Calculated properties

Pca2₁ Hf0.5Zr0.5O2 with 3.12% Sr on cation sites, compensated by vacancies on 1.56% of O sites, Zr16Hf15SrO63 SQS supercell, one configuration, matched to the polar phase's (001) plane at -1% biaxial strain, own lowest-energy orientation by DFT (LDA) (remark: not checked against measurements) → shortest lattice parameter of the pseudocubic cell 4.953 Å, middle pseudocubic lattice parameter 5.074 Å, longest cell edge in the pseudocubic setting 5.155 Å
antipolar Pbca-Hf0.5Zr0.5O2 with 3.12% of the host cations replaced by silicon and 3.12% by cerium, fully relaxed Hf15Zr15SiCeO64 supercell, one special quasi-random structure by DFT-r2SCAN (remark: not checked against measurements) → shortest lattice parameter of the pseudocubic cell 5.029 Å, middle pseudocubic lattice parameter 5.093 Å, longest cell edge in the pseudocubic setting 5.242 Å
Ag-doped tetragonal (P42/nmc) HfO2 with Ag on 6.25% of cation sites and compensating vacancies on 4.69% of O sites, fully relaxed Hf30Ag2O61 supercell, one special quasi-random structure by DFT-r2SCAN (remark: not checked against measurements; the tetragonal cell is distorted, and is tetragonal only on average) → shortest lattice parameter of the pseudocubic cell 5.098 Å, middle pseudocubic lattice parameter 5.100 Å, longest cell edge in the pseudocubic setting 5.143 Å
Be-doped tetragonal (P42/nmc) HfO2 with Be on 3.12% of cation sites and compensating vacancies on 1.56% of O sites, Hf31BeO63 SQS supercell, one configuration, matched to the polar phase's (111) plane at -2% biaxial strain, own lowest-energy orientation by DFT-PBEsol (remark: not checked against measurements; the tetragonal cell is distorted, and is tetragonal only on average) → shortest lattice parameter of the pseudocubic cell 5.064 Å, middle pseudocubic lattice parameter 5.064 Å, longest cell edge in the pseudocubic setting 5.112 Å
Ba-Ta co-doped m-Hf0.5Zr0.5O2 (P21/c), 3.12 cat% Ba and 6.25 cat% Ta, fully relaxed Zr15Hf14Ta2BaO64 supercell, one special quasi-random structure by DFT (LDA) (remark: not checked against measurements) → shortest lattice parameter of the pseudocubic cell 5.078 Å, middle pseudocubic lattice parameter 5.178 Å, longest cell edge in the pseudocubic setting 5.224 Å
antipolar orthorhombic (Pbca) ZrO2 with Gd on 12.5% of the cation sites and compensating vacancies on 3.12% of the O sites, clamped to the polar phase's (001) plane at 0% biaxial strain, in its own lowest orientation, one quasi-random Zr28Gd4O62 cell by DFT (LDA) (remark: not checked against measurements) → shortest lattice parameter of the pseudocubic cell 5.064 Å, middle pseudocubic lattice parameter 5.089 Å, longest cell edge in the pseudocubic setting 5.228 Å
Pca2₁ ZrO2 with 6.25% Ga on cation sites, compensated by vacancies on 1.56% of O sites, Zr30Ga2O63 SQS supercell, one configuration, matched to the polar phase's (111) plane at 0% biaxial strain, own lowest-energy orientation by DFT (LDA) (remark: not checked against measurements) → shortest lattice parameter of the pseudocubic cell 5.007 Å, middle pseudocubic lattice parameter 5.020 Å, longest cell edge in the pseudocubic setting 5.199 Å
tetragonal P42/nmc ZrO2 with Al and V substituting 3.12% and 3.12% of the cations, respectively, fully relaxed Zr30AlVO64 supercell, one special quasi-random structure by DFT-HSE06 (remark: not checked against measurements) → shortest lattice parameter of the pseudocubic cell 5.066 Å, middle pseudocubic lattice parameter 5.067 Å, longest cell edge in the pseudocubic setting 5.211 Å
Ba-Ta co-doped m-HfO2 (P21/c), 6.25 cat% Ba and 12.5 cat% Ta, fully relaxed Hf26Ta4Ba2O64 supercell, one special quasi-random structure by DFT-PBEsol (remark: not checked against measurements) → shortest lattice parameter of the pseudocubic cell 5.154 Å, middle pseudocubic lattice parameter 5.192 Å, longest cell edge in the pseudocubic setting 5.301 Å
antipolar Pbca-HfO2 with 6.25% of the host cations replaced by yttrium and 3.12% by tungsten, fully relaxed Hf29Y2WO64 supercell, one special quasi-random structure by DFT-r2SCAN (remark: not checked against measurements) → shortest lattice parameter of the pseudocubic cell 5.022 Å, middle pseudocubic lattice parameter 5.077 Å, longest cell edge in the pseudocubic setting 5.239 Å
La-V co-doped m-Hf0.5Zr0.5O2 (P21/c), 9.38 cat% La and 9.38 cat% V, fully relaxed Hf13Zr13La3V3O64 supercell, one special quasi-random structure by DFT-PBEsol (remark: not checked against measurements) → shortest lattice parameter of the pseudocubic cell 5.138 Å, middle pseudocubic lattice parameter 5.192 Å, longest cell edge in the pseudocubic setting 5.370 Å
tetragonal HfO2:Sn (P42/nmc, Sn at 6.25% of cations), Hf30Sn2O64 SQS supercell, one configuration, matched to the polar phase's (001) plane at 0% biaxial strain, own lowest-energy orientation by r²SCAN+rVV10 (remark: not checked against measurements; the tetragonal cell is distorted, and is tetragonal only on average) → shortest lattice parameter of the pseudocubic cell 5.015 Å, middle pseudocubic lattice parameter 5.081 Å, longest cell edge in the pseudocubic setting 5.235 Å
oxygen-deficient ferroelectric o-phase Hf0.5Zr0.5O2 (Pca2_1), uncompensated, O-site vacancy fraction 1.56%, Hf16Zr16O63 SQS supercell, one configuration, matched to the polar phase's (001) plane at 0% biaxial strain, own lowest-energy orientation by r²SCAN+rVV10 (remark: not checked against measurements) → shortest lattice parameter of the pseudocubic cell 5.040 Å, middle pseudocubic lattice parameter 5.054 Å, longest cell edge in the pseudocubic setting 5.249 Å
Pca2₁ HfO2 with 6.25% Y on cation sites, compensated by vacancies on 1.56% of O sites, Hf30Y2O63 SQS supercell, one configuration, matched to the polar phase's (111) plane at 0% biaxial strain, own lowest-energy orientation by DFT-PBEsol (remark: not checked against measurements) → shortest lattice parameter of the pseudocubic cell 5.034 Å, middle pseudocubic lattice parameter 5.077 Å, longest cell edge in the pseudocubic setting 5.236 Å
antipolar Pbca-ZrO2 with 6.25% of the host cations replaced by lanthanum and 1.56% of the oxygen sites left vacant to compensate, Zr30La2O63 SQS supercell, one configuration, matched to the polar phase's (001) plane at -3% biaxial strain, own lowest-energy orientation by r²SCAN+rVV10 (remark: not checked against measurements) → shortest lattice parameter of the pseudocubic cell 4.934 Å, middle pseudocubic lattice parameter 5.141 Å, longest cell edge in the pseudocubic setting 5.338 Å
non-polar orthorhombic (Pbcn) Hf0.5Zr0.5O2 with Ba on 6.25% of the cation sites and Ta on 12.5% of the cation sites, stress-free, one quasi-random Hf13Zr13Ta4Ba2O64 cell by DFT-r2SCAN (remark: not checked against measurements) → shortest lattice parameter of the pseudocubic cell 4.962 Å, middle pseudocubic lattice parameter 5.258 Å, longest cell edge in the pseudocubic setting 5.708 Å
HfO2 in the antipolar Pbca structure with a cation-site Ti doping level of 12.5%, Hf28Ti4O64 SQS supercell, one configuration, matched to the polar phase's (111) plane at -2% biaxial strain, own lowest-energy orientation by r²SCAN+rVV10 (remark: not checked against measurements) → shortest lattice parameter of the pseudocubic cell 4.921 Å, middle pseudocubic lattice parameter 4.982 Å, longest cell edge in the pseudocubic setting 5.157 Å
antipolar orthorhombic (Pbca) Hf0.5Zr0.5O2 with Se on 3.12% of the anion sites, fully relaxed Hf16Zr16O62Se2 supercell, one special quasi-random structure by DFT-PBEsol (remark: not checked against measurements) → shortest lattice parameter of the pseudocubic cell 5.056 Å, middle pseudocubic lattice parameter 5.086 Å, longest cell edge in the pseudocubic setting 5.274 Å
nitrogen-doped polar orthorhombic Hf0.5Zr0.5O2 (space group Pca2_1), N on 3.12% of anion sites, compensating V_O on 1.56% of O sites, Hf16Zr16O61N2 SQS supercell, one configuration, matched to the polar phase's (001) plane at 0% biaxial strain, own lowest-energy orientation by DFT (LDA) (remark: not checked against measurements) → shortest lattice parameter of the pseudocubic cell 4.999 Å, middle pseudocubic lattice parameter 5.032 Å, longest cell edge in the pseudocubic setting 5.194 Å
polar orthorhombic (Pca21) ZrO2 with N on 3.12% of the anion sites and compensating vacancies on 1.56% of the O sites, clamped to the polar phase's (111) plane at -2% biaxial strain, in its own lowest orientation, Zr32O61N2 cell by DFT-PBEsol (remark: not checked against measurements) → shortest lattice parameter of the pseudocubic cell 5.032 Å, middle pseudocubic lattice parameter 5.058 Å, longest cell edge in the pseudocubic setting 5.207 Å
non-polar orthorhombic (Pbcn) HfO2 with Sc on 12.5% of the cation sites and W on 6.25% of the cation sites, stress-free, one quasi-random Hf26Sc4W2O64 cell by DFT-PBEsol (remark: not checked against measurements) → shortest lattice parameter of the pseudocubic cell 4.881 Å, middle pseudocubic lattice parameter 5.191 Å, longest cell edge in the pseudocubic setting 5.716 Å
antipolar Pbca-Hf0.5Zr0.5O2 with 6.25% of the host cations replaced by gallium and 6.25% by phosphorus, fully relaxed Hf14Zr14Ga2P2O64 supercell, one special quasi-random structure by DFT-r2SCAN (remark: not checked against measurements) → shortest lattice parameter of the pseudocubic cell 5.043 Å, middle pseudocubic lattice parameter 5.093 Å, longest cell edge in the pseudocubic setting 5.191 Å
Sn-doped monoclinic ZrO2 (P21/c) with 6.25% of cation sites substituted, Zr30Sn2O64 SQS supercell, one configuration, matched to the polar phase's (111) plane at 0% biaxial strain, own lowest-energy orientation by DFT (LDA) (remark: not checked against measurements; the monoclinic phase is strongly distorted) → shortest lattice parameter of the pseudocubic cell 5.041 Å, middle pseudocubic lattice parameter 5.148 Å, longest cell edge in the pseudocubic setting 5.346 Å
antipolar orthorhombic (Pbca) HfO2 with In on 6.25% of the cation sites and compensating vacancies on 1.56% of the O sites, clamped to the polar phase's (111) plane at +2% biaxial strain, in its own lowest orientation, one quasi-random Hf30In2O63 cell by DFT-r2SCAN (remark: not checked against measurements) → shortest lattice parameter of the pseudocubic cell 5.076 Å, middle pseudocubic lattice parameter 5.098 Å, longest cell edge in the pseudocubic setting 5.279 Å
P21/c Hf0.25Zr0.75O2 with 6.25% of the cations replaced by Ca, charge-balanced by O vacancies at 3.12% site concentration, fully relaxed Zr23Hf7Ca2O62 supercell, one special quasi-random structure by DFT-PBEsol (remark: not checked against measurements) → shortest lattice parameter of the pseudocubic cell 5.135 Å, middle pseudocubic lattice parameter 5.218 Å, longest cell edge in the pseudocubic setting 5.302 Å
Ga-P co-doped m-Hf0.5Zr0.5O2 (P21/c), 3.12 cat% Ga and 3.12 cat% P, fully relaxed Hf15Zr15GaPO64 supercell, one special quasi-random structure by r²SCAN+rVV10 (remark: not checked against measurements) → shortest lattice parameter of the pseudocubic cell 5.125 Å, middle pseudocubic lattice parameter 5.145 Å, longest cell edge in the pseudocubic setting 5.344 Å
La-doped antipolar o-HfO2 (Pbca), La on 6.25% of cation sites, 1.56% compensating and 3.12% uncompensated V_O as fractions of O sites, fully relaxed Hf30La2O61 supercell, one special quasi-random structure by DFT (LDA) (remark: not checked against measurements) → shortest lattice parameter of the pseudocubic cell 4.962 Å, middle pseudocubic lattice parameter 5.027 Å, longest cell edge in the pseudocubic setting 5.200 Å
antipolar Pbca-HfO2 with 6.25% of the host cations replaced by lanthanum and 1.56% of the oxygen sites left vacant to compensate, Hf30La2O63 SQS supercell, one configuration, matched to the polar phase's (001) plane at -1% biaxial strain, own lowest-energy orientation by DFT (LDA) (remark: not checked against measurements) → shortest lattice parameter of the pseudocubic cell 4.953 Å, middle pseudocubic lattice parameter 5.071 Å, longest cell edge in the pseudocubic setting 5.159 Å
monoclinic (P21/c) ZrO2 with La on 6.25% of the cation sites, Sc on 6.25% of the cation sites and compensating vacancies on 3.12% of the O sites, stress-free, one quasi-random Zr28La2Sc2O62 cell by DFT-r2SCAN (remark: not checked against measurements) → shortest lattice parameter of the pseudocubic cell 5.189 Å, middle pseudocubic lattice parameter 5.240 Å, longest cell edge in the pseudocubic setting 5.331 Å
polar o-Hf0.5Zr0.5O2 co-doped on the cation sublattice with Y (6.25%) and Ta (6.25%), Hf14Zr14Y2Ta2O64 SQS supercell, one configuration, matched to the polar phase's (001) plane at 0% biaxial strain, own lowest-energy orientation by r²SCAN+rVV10 (remark: not checked against measurements) → shortest lattice parameter of the pseudocubic cell 5.050 Å, middle pseudocubic lattice parameter 5.073 Å, longest cell edge in the pseudocubic setting 5.255 Å
antipolar orthorhombic (Pbca) ZrO2 with Si on 3.12% of the cation sites and Ti on 3.12% of the cation sites, stress-free, one quasi-random Zr30SiTiO64 cell by DFT-r2SCAN (remark: not checked against measurements) → shortest lattice parameter of the pseudocubic cell 5.025 Å, middle pseudocubic lattice parameter 5.089 Å, longest cell edge in the pseudocubic setting 5.241 Å
Pca2₁ Hf0.5Zr0.5O2 with 6.25% Lu on cation sites, compensated by vacancies on 1.56% of O sites, Hf15Zr15Lu2O63 SQS supercell, one configuration, matched to the polar phase's (001) plane at -2% biaxial strain, own lowest-energy orientation by r²SCAN+rVV10 (remark: not checked against measurements) → shortest lattice parameter of the pseudocubic cell 4.950 Å, middle pseudocubic lattice parameter 5.150 Å, longest cell edge in the pseudocubic setting 5.279 Å